formula & symmetry & system & method & result & lab value \\
\hline
B2 PdIn & - & Mn_In, 1 out of 16 & r²SCAN & unit-cell parameter a 3.258 Å; average of the 8 shortest interatomic distances from the doping site 2.807 Å; volumetric strain based on volume per atom -0.837 % & - \\
trigonal CsHgAlF6 & P312 & - & r²SCAN & unit-cell parameter a 5.653 Å; lattice constant c 6.224 Å & - \\
monoclinic InGa3AlSb5 & Cm & - & HSE & unit-cell parameter a 22.87 Å; b 4.403 Å; lattice constant c 6.226 Å; ρ_calc 5.283 g/cm³; nearest-neighbor distance averaged over all atoms 2.675 Å; lattice angle β of the conventional cell 105.8 degrees & - \\
tetragonal TiAu8 & I4/mmm & - & r²SCAN & unit-cell parameter a 8.941 Å; lattice constant c 3.917 Å & - \\
Ta2GaC MAX phase & P63/mmc & Li substituting for Ta, 1 in 16 & r²SCAN & unit-cell parameter a 3.103 Å; lattice constant c 13.56 Å; average of the 3 shortest interatomic distances from the doping site 2.148 Å; volumetric strain based on volume per atom -0.292 % & - \\
monoclinic Ba4PbAt4 & C2/m & - & HSE & unit-cell parameter a 17.33 Å; b 5.180 Å; lattice constant c 12.43 Å; ρ_calc 5.452 g/cm³; nearest-neighbor distance averaged over all atoms 3.517 Å; lattice angle β of the conventional cell 119.4 degrees & - \\
tetragonal BaSr2AlO4F & I4/mcm & - & HSE & unit-cell parameter a 6.902 Å; lattice constant c 11.20 Å & - \\
tetragonal SnS & P4/nmm & - & GGA-PBEsol & unit-cell parameter a 4.060 Å; lattice constant c 5.740 Å; ρ_calc 5.293 g/cm³; nearest-neighbor distance averaged over all atoms 2.849 Å; shortest interatomic distance 2.849 Å & SnS (Pnma): density = 5.08 g/cm³ (288 to 298 K) \\
hexagonal Nb4VN5 & P-6m2 & H_N (site 2 of 3), 1 out of 20 & r²SCAN & unit-cell parameter a 2.910 Å; lattice constant c 14.23 Å; average of the 6 shortest interatomic distances from the doping site 2.247 Å; volumetric strain based on volume per atom 0.092 % & - \\
InAl3P2Sb2 & R3m & Sn substituting for Sb (next to 4 Al), 1 in 8 & r²SCAN & unit-cell parameter a 4.181 Å; lattice constant c 41.39 Å; average of the 4 shortest interatomic distances from the doping site 2.631 Å; volumetric strain based on volume per atom -0.026 % & - \\
triclinic Mo4S2Se3Te3 & P1 & - & r2SCAN+D3(BJ) & unit-cell parameter a 3.351 Å; b 5.772 Å; lattice constant c 13.86 Å & - \\
monoclinic Mo2S3Te & C2/m & - & r2SCAN+rVV10 & unit-cell parameter a 26.79 Å; b 3.261 Å; lattice constant c 5.617 Å & - \\